First-principles data

Within PBEsol at r²SCAN's lattice, B on Si's site next to a vacancy of C in 4H-SiC [P63mc] (4H polytype, charge -1, C1 symmetry) is found to have a mean separation of the defect's boron atom from 3 neighbouring carbon atoms of 1.631 Å.

an isolated slab with 4 metal-atom layers built from bulk non-polar Pbcn ZrO₂ in the (110) orientation (hkl in the 5.0 × 5.6 × 5.2 Å cell setting, 3 H₂O/39 Å² adsorbed on each face) was studied in PBEsol on r²SCAN+rVV10 geometries (remark: not checked against measurements), where its E_rel of the parent crystal (reference: bulk monoclinic P21/c) equals 159.5 meV per cation.

the gas-phase reaction InMe2(NHiPr) → InMe2(NH2) + propene was studied in ωB97M-V//PBE0-D3(BJ) (remark: not checked against measurements), where its one-step activation enthalpy at 298 K equals 270.9 kJ mol⁻¹, its single-step Gibbs free energy barrier at 298 K and 1 bar equals 270 kJ mol⁻¹, its single-step Gibbs free energy barrier at 500 K and 1 bar equals 270 kJ mol⁻¹ and its single-step Gibbs free energy barrier at 700 K and 1 bar equals 269 kJ mol⁻¹.

Within ωB97M-V//r²SCAN+rVV10, NbCl₅ on the bare (101) surface of anatase TiO₂ (not dissociated, surface concentration 0.86E14 cm-2) (remark: not checked against measurements; at best metastable, as a reacted form is lower in r2SCAN+rVV10) is found to have an adsorption energy, negative when adsorption is favourable of -2.16 eV.

Within rev-vdW-DF2, the reaction RuCp2* → Ru(cyclo[CCHCHCHCH])(Cp)* + H* on Ru(0001) precovered with 7.5 NH per nm² (surface cell area 1.59 nm²) is found to have a C-H bond length in the transition state (breaking bond) of 1.52 Å, a magnitude of the imaginary frequency at the transition state in the rigid-slab approximation of 874 cm-1, a q_ads(TS), net Bader charge of -0.30 e and a ZPE difference between transition state and initial state of -0.21 eV.

the CHCCHCCH* fragmentation step giving CHCCH* + CHC* on an Mo(110) slab was studied in non-spin-polarized r²SCAN+rVV10//rev-vdW-DF2 (remark: the same calculation in rev-vdW-DF2 missed its lab check; these minima needn't be the lowest), where its activation barrier of the forward step, referenced to the local minimum just before the saddle point equals 0.917 eV and its E_a,rev from the local minimum directly following the TS equals 0.075 eV.

The etch step (*O)2SiF2 + CF4(g) → (*O)SiF3 + *OCF3 (CF4 breaking the Si-O back bond; once the site has reacted with 1 HF) on amorphous SiO₂ with a surface OH density of 4.1 nm⁻² (Si site with initial bond lengths Si-F 1.57, 1.58 Å and Si-O 1.60, 1.61 Å, breaking the 1.61 Å bond, 1.45 nm² cell) was studied in transition-state theory on rev-vdW-DF2//r²SCAN+rVV10 (remark: r2SCAN+rVV10 missed its lab check on barriers; one patch of a glass that a learned potential made; one site of one small amorphous model; the surface is metastable, as it has a lower form), where its log10(r/s⁻¹) for barrier crossing per vacant site from the gas at 1 Torr and 25 °C equals -42.6, its log10(r/s⁻¹) for barrier crossing per vacant site from the gas at 1 Torr and 250 °C equals -23.6, its log10(r/s⁻¹) for barrier crossing per vacant site from the gas at 1 Torr and 600 °C equals -13.3, its log10 k (k in s⁻¹, reaction from the adsorbed state, 25 °C) equals -35.3 and its log10 k (k in s⁻¹, reaction from the adsorbed state, 250 °C) equals -15.2.

an isolated pair of neutral Na and Cd atoms (lowest electronic state found, head-on collision, by centre-of-mass energy) was studied in scalar-relativistic CCSD(T) (remark: not checked against measurements), where its distance of closest approach at 1 eV equals 2.282 Å, its distance of closest approach at 3 eV equals 1.939 Å, its distance of closest approach at 10 eV equals 1.564 Å, its distance of closest approach at 30 eV equals 1.271 Å, its distance of closest approach at 100 eV equals 0.992 Å and its distance of closest approach at 300 eV equals 0.736 Å.

The reaction F* + RuO4 → RuO4F* (bound by one of its O in the place of that F) on amorphous Si₃N₄ with F and NH surface densities of 4.3 and 4.3 nm⁻², respectively (1.16 nm² supercell) was studied in r²SCAN+rVV10 (remark: one patch of a glass that a learned potential made; the slab has a lower form), where its QTAIM charge of the reacting Si atom at the transition state equals 3.25 e, its QTAIM charge of the reacting F atom at the transition state equals -0.75 e, its QTAIM charge of the reacting Ru atom at the transition state equals 2.40 e and its QTAIM charge of the reacting O atom at the transition state equals -1.25 e.

Within scalar-relativistic r²SCAN, the Xe + Pb system (two neutral atoms in free space) (lowest electronic state found, unrestricted calculation) is found to have a ⟨S²⟩ value at R = 1.5 Å of 2.01, a ⟨S²⟩ value at R = 1.6 Å of 2.01, a ⟨S²⟩ value at R = 1.8 Å of 2.01, a ⟨S²⟩ value at R = 2 Å of 2.01, a ⟨S²⟩ value at R = 2.2 Å of 2.01 and a ⟨S²⟩ value at R = 2.4 Å of 2.01.

Within harmonic transition-state theory on rev-vdW-DF2, the splitting of adsorbed Ta(NH)I₃ into adsorbed Ta(NH)I₂ and one iodine adatom on the nitrogen-terminated (101̄1) plane of epsilon-phase TaN (remark: this method missed its lab check on barriers; an earlier saddle may be higher; a reactant or product has no intact minimum) is found to have a log10 of the reverse rate constant in s⁻¹ at 300 °C, per site at unit coverages of 6.1.

Within PBE0-D3(BJ)//ωB97X-D3(BJ), the gas-phase dissociation ZrCpMe2 → ZrMe2 + Cp (remark: not checked against measurements; a ground state's spin is unsure) is found to have a bond strength (BDE, 0 K) of 4.44 eV.

Within harmonic transition-state theory on RPBE//rev-vdW-DF2, MoNI₃* → MoI₃* + N* on the Mo/N-terminated β-Mo₂N(001) surface (remark: the barrier may be far too high, as the path may not begin at the reactant's lowest pose; only an estimate, as no saddle converged) is found to have a log10 of the reverse rate constant in s⁻¹ at 300 °C, per site at unit coverages of 7.3.

the P21/c monoclinic phase of HfO₂ with Sn dopants occupying 25% of cation sites (cell and ions relaxed to zero stress, single Hf₂₄Sn₈O₆₄ SQS cell) was studied in PBEsol, where its mean static relative permittivity at constant strain equals 19.2, its smallest principal value of ε_r^S (static) equals 15.1, its intermediate principal component of the static permittivity tensor (clamped) equals 19.1 and its largest eigenvalue of the static dielectric tensor at fixed strain equals 23.3.

the HF-aided reaction of liquid water with Si(SiH₃)₃-Br (a cluster model of silicon after a halogen etch) that breaks the Si-Br bond (associative attack at 1 molar etchant, with 3 more water molecules included explicitly) was studied in ωB97M-V/SMD//B3LYP-D4 (remark: this method missed its lab check; rough, as its top isn't a saddle), where its gas-phase electronic energy term in the Gibbs free energy barrier ΔG‡ at 25 °C equals -17.8 kJ mol⁻¹, its implicit solvation term in ΔG‡ (25 °C) equals 77.5 kJ mol⁻¹, its zero-point vibrational energy (ZPVE) contribution to the Gibbs energy of activation at 25 °C equals -9.0 kJ mol⁻¹, its thermal contribution to the activation enthalpy (excluding zero-point energy) at 25 °C equals 2.2 kJ mol⁻¹ and its entropic contribution (−TΔS‡) to the Gibbs free energy of activation at 25 °C equals -3.6 kJ mol⁻¹.

a zero-bias junction of FE Hf₀.₅Zr₀.₅O₂(001) (Pca2_1) with Ti-terminated TiN(111) on both sides (8 cation planes thick, ordered alloy, rock-salt TiN strained to fit the film, abrupt single-domain model, polarization counted from cubic fluorite, polarized from bottom to top, with one O vacancy between cation planes 3 and 4 from the bottom, on a site that is fourfold in the bulk, one per 79 Å², neutral cell) was studied in RPBE on r²SCAN+rVV10 geometries (remark: not checked against measurements; the film became distorted at an interface), where its vacancy creation energy referred to O₂ at 0 K, with no correction equals 5.49 eV.